r2SCAN+D3(BJ) run on Ti2VS4Te2 (P3m1), on the lattice of W2VS4Te2 finished: net magnetization = 0.1 μB/atom
HSE03 run on Co3Ge (Fm-3m) finished: net magnetization = 1.1 μB/atom
rMS-RPBEl run on Fe5Ga2Al (#139), FM ordering (remark: doubtful: it relaxed to a cell whose proportions differ from the given one's by over 8%) finished: net magnetization = 1.4 μB/atom
TPSS run on Fe3AlN4 (#160), (0001)-plane biaxial strain: +2.4% finished: net magnetization = 0.0 μB/atom
r2SCAN+rVV10 run on HfTiVTe6 (#156) finished: net magnetization = 0.1 μB/atom
rMS-RPBEl run on Sc3RhCo2 (#139), 67% unlike-species pairs, I4/mmm ordering finished: net magnetization = 0.1 μB/atom
DFT-PBEsol run on FeCo2Ni (#123) finished: net magnetization = 1.6 μB/atom
DFT (LDA) run on Mn4SnSe8 (#166), collinear AFM, moments changing sign from one (10-10) plane to the next finished: net magnetization = 0.1 μB/atom
DFT-PBEsol run on Cu5Co6Ga (#65) finished: net magnetization = 0.8 μB/atom
DFT-HSE06 run on Na2MnSnSe4 (#82), under uniaxial strain of -2.4% in the [001] direction finished: net magnetization = 0.0 μB/atom
HSEsol run on Mn2IrRh2PtAl2 (#115), 100% unlike-species pairs, P-4m2 ordering finished: net magnetization = 1.2 μB/atom
r2SCAN+SOC run on Co2CuAl (#123), at the lattice parameters of Ru2CuAl finished: net magnetization = 0.7 μB/atom
DFT-PBEsol run on neptunium monosulfide (#221) finished: net magnetization = 2.2 μB/atom
DFT (LDA) run on Co3In2B2 (#65) finished: net magnetization = 0.0 μB/atom
DFT-r2SCAN run on Fe7Ni3 (#12), +2% axial strain along [001] at fixed cross-section finished: net magnetization = 2.1 μB/atom [experiment: unstrained Fe0.7Ni0.3 (alloy): saturation moment per atom = 2.272 μB (2 K, mean moment, mainly bcc with minor fcc before annealing)]
r2SCAN+D3(BJ) run on WVS2Se2 (P-6m2) finished: net magnetization = 0.2 μB/atom
DFT-PBEsol run on CuB2GeO6 (#148), at the lattice parameters of CdB2GeO6 finished: net magnetization = 0.1 μB/atom
MS0 run on Mn2Ru4SiGe (#123), at the lattice parameters of Mn2Co4SiGe finished: net magnetization = 0.8 μB/atom
DFT-PBEsol run on Fe5CoGa2 (#55), under uniaxial strain of -1.5% in the [100] direction finished: net magnetization = 1.6 μB/atom
DFT-PBEsol run on MoCo3 (#166), at the lattice parameters of TaCo3 finished: net magnetization = 0.2 μB/atom
HISS run on MgMn2Pt9 (#123) finished: net magnetization = 1.0 μB/atom
DFT-HSE06 run on Tl4MnSnF12 (#166), pressurized to 4 GPa finished: net magnetization = 0.2 μB/atom
DFT-PBEsol run on Sc2CoVO6 (#146) finished: net magnetization = 0.2 μB/atom
DFT-PBEsol run on Cu2Co2TeO6 (#12) finished: net magnetization = 0.5 μB/atom
v2-sregTM run on IrNi5 (#189), pressurized to 4 GPa finished: net magnetization = 0.7 μB/atom
DFT-r2SCAN run on CsCl-type cobalt monosilicide (#221), +1.6% axial strain along [001] at fixed cross-section finished: net magnetization = 0.5 μB/atom
DFT-r2SCAN run on YCo2Mg3 (P6/mmm) finished: net magnetization = 0.5 μB/atom
DFT-r2SCAN run on TiPt2CoGe2 (#187) finished: net magnetization = 0.4 μB/atom
DFT-PBEsol run on VCuTe2 (#11), ↑↑↓↓ spin order finished: net magnetization = 0.0 μB/atom
DFT-HSE06 run on YVNO (#123) finished: net magnetization = 0.0 μB/atom
DFT-r2SCAN run on HfCrNb2C4 (#12), at the lattice parameters of TiCrNb2C4 finished: net magnetization = 0.3 μB/atom
DFT-HSE06 run on Co4Ga3Ge (#146) finished: net magnetization = 0.6 μB/atom